Simulation summary

Within PBE0-D3(BJ)//ωB97X-D3(BJ), dissociative electron ionisation of isolated Al(SH)<sub>2</sub> (products: Al(SH), SH⁺, 2 e⁻) (remark: not checked against measurements) is found to have a thermochemical threshold energy at 0 K of 12.77 eV.
Within B2GP-PLYP-D3(BJ)//ωB97X-D3(BJ), the gas-phase dissociative ionization e⁻ + Ir(allyl)(CO) → Ir(allyl) + CO⁺ + 2 e⁻ (remark: not checked against measurements) is found to have a thermochemical threshold energy at 0 K of 16.73 eV.
Within PBE0-D3(BJ)//ωB97X-D3(BJ), the gas-phase dissociative ionization e⁻ + SiH3(hfac) → SiH2(hfac) + H⁺ + 2 e⁻ (hfac: hexafluoroacetylacetonato) (remark: not checked against measurements) is found to have a thermochemical threshold energy at 0 K of 15.14 eV.
Within CCSD(T)//ωB97X-D3(BJ), dissociative electron ionisation of isolated Fe(CO)(NO) (products: Fe(CO), NO⁺, 2 e⁻) (remark: not checked against measurements; some of this molecule's thresholds have a large triples correction; a ground state's spin is unsure) is found to have a thermochemical threshold energy at 0 K of 11.52 eV.
the dissociative attachment of a free electron to SbCl<sub>2</sub>(NCO) (gas phase, products SbCl(NCO)⁻ and Cl) was studied in r2SCAN-D4//ωB97X-D3(BJ) (remark: not checked against measurements), where its thermochemical threshold energy at 0 K equals 1.59 eV.
Within PBE0-D3(BJ)//ωB97X-D3(BJ), the electron-induced dipolar dissociation of gaseous AlH(CF<sub>3</sub>) into H⁻ and Al(CF<sub>3</sub>)⁺ (remark: not checked against measurements) is found to have a thermochemical threshold energy at 0 K of 9.82 eV.
Within PBE0-D3(BJ)//ωB97X-D3(BJ), the gas-phase ion-pair formation e⁻ + RuCpCl(CO) → RuCl(CO)⁻ + Cp⁺ + e⁻ (remark: not checked against measurements) is found to have a thermochemical threshold energy at 0 K of 9.71 eV.
Within ωB97M-V//ωB97X-D3(BJ), the gas-phase dissociative electron attachment e⁻ + SO(OH)2 → S(OH)2 + O⁻ (parent molecule: sulfurous acid) (remark: not checked against measurements) is found to have a thermochemical threshold energy at 0 K of 3.45 eV.
dissociative electron ionisation of isolated SeO(OH)<sub>2</sub> (products: SeO(OH), OH⁺, 2 e⁻) was studied in ωB97M-V//ωB97X-D3(BJ) (remark: not checked against measurements), where its thermochemical threshold energy at 0 K equals 15.81 eV.
the production of OH⁻ plus RuF2 by dissociative attachment of a free electron to vapor-phase RuF2(OH) was studied in ωB97M-V//ωB97X-D3(BJ) (remark: not checked against measurements), where its thermochemical threshold energy at 0 K equals 0.71 eV.
Within ωB97M-V//ωB97X-D3(BJ), dissociative electron attachment to gas-phase TiCl<sub>4</sub>(NH<sub>3</sub>) yielding Cl⁻ and TiCl<sub>3</sub>(NH<sub>3</sub>) (remark: not checked against measurements) is found to have a thermochemical threshold energy at 0 K of -0.60 eV.
the gas-phase electron-impact dissociative ionization e + GeFCl → GeF⁺ + Cl + 2e was studied in PBE0-D3(BJ)//ωB97X-D3(BJ) (remark: not checked against measurements), where its thermochemical threshold energy at 0 K equals 11.79 eV.
Within PBE0-D3(BJ)//ωB97X-D3(BJ), the gas-phase electron-impact dissociative ionization e + BFBr → BF⁺ + Br + 2e (remark: not checked against measurements) is found to have a thermochemical threshold energy at 0 K of 13.25 eV.
Within r2SCAN-D4//ωB97X-D3(BJ), dissociative electron ionisation of an isolated Si(SiCl<sub>3</sub>)Cl<sub>2</sub> molecule into SiCl<sub>2</sub>⁺, neutral SiCl<sub>3</sub> and 2 outgoing electrons (remark: not checked against measurements) is found to have a thermochemical threshold energy at 0 K of 10.99 eV.
the gas-phase ion-pair formation e⁻ + AlMe(NiPr2) → Al(NiPr2)⁺ + CH3⁻ + e⁻ was studied in ωB97M-V//ωB97X-D3(BJ) (remark: not checked against measurements), where its thermochemical threshold energy at 0 K equals 8.93 eV.
Within PBE0-D3(BJ)//ωB97X-D3(BJ), the reaction AlH<sub>3</sub>(C<sub>2</sub>H<sub>4</sub>)(g) + e⁻ → AlH<sub>3</sub>⁻(g) + C<sub>2</sub>H<sub>4</sub>⁺(g) + e⁻ (remark: not checked against measurements) is found to have a thermochemical threshold energy at 0 K of 10.22 eV.
the appearance of F⁺ from gaseous ZrOF under electron impact (co-products: ZrO + 2 e⁻) was studied in ωB97M-V//ωB97X-D3(BJ) (remark: not checked against measurements; a ground state's spin is unsure; spin-contaminated), where its thermochemical threshold energy at 0 K equals 23.71 eV.
dissociative electron attachment to gas-phase AgCl(PH<sub>3</sub>) yielding Cl⁻ and Ag(PH<sub>3</sub>) was studied in PBE0-D3(BJ)//ωB97X-D3(BJ) (remark: not checked against measurements), where its thermochemical threshold energy at 0 K equals 0.74 eV.
the electron-induced dipolar dissociation of gaseous AlH<sub>3</sub>(CO) into H⁻ and AlH<sub>2</sub>(CO)⁺ was studied in B2GP-PLYP-D3(BJ)//ωB97X-D3(BJ) (remark: not checked against measurements), where its thermochemical threshold energy at 0 K equals 9.48 eV.
Within r2SCAN-D4//ωB97X-D3(BJ), the gas-phase ion-pair formation e⁻ + SiH3(OPh) → SiH3⁺ + OPh⁻ + e⁻ (remark: not checked against measurements) is found to have a thermochemical threshold energy at 0 K of 9.81 eV.
the CO⁺ + Pt + 2e⁻ fragmentation channel of gas-phase Pt(CO) under electron ionization was studied in B2GP-PLYP-D3(BJ)//ωB97X-D3(BJ) (remark: not checked against measurements; includes a large, rough spin-orbit shift; a ground state's spin is unsure), where its thermochemical threshold energy at 0 K equals 17.07 eV.
Within r2SCAN-D4//ωB97X-D3(BJ), the gas-phase ion-pair formation e⁻ + AlMe2(SiH3) → AlMe(SiH3)⁺ + CH3⁻ + e⁻ (remark: not checked against measurements) is found to have a thermochemical threshold energy at 0 K of 9.64 eV.
Within PBE0-D3(BJ)//ωB97X-D3(BJ), the appearance of Br⁺ from gaseous YBr<sub>2</sub>(NH<sub>2</sub>) under electron impact (co-products: YBr(NH<sub>2</sub>) + 2 e⁻) (remark: not checked against measurements) is found to have a thermochemical threshold energy at 0 K of 16.45 eV.
Within r2SCAN-D4//ωB97X-D3(BJ), the gas-phase dissociative ionization e⁻ + InMe(SMe) → In(SMe)⁺ + CH3 + 2 e⁻ (remark: not checked against measurements) is found to have a thermochemical threshold energy at 0 K of 8.70 eV.